DFT results

RuCoGeSi (No. 4)
functional: DFT (PBEsol)
shortest distance between two atoms: 2.330 Å

MgZn5O6 (P31m), F substituting for O (site 2 of 3), 1 in 18
functional: SevenNet-0 (machine-learned potential)
substitution energy: 0.11 eV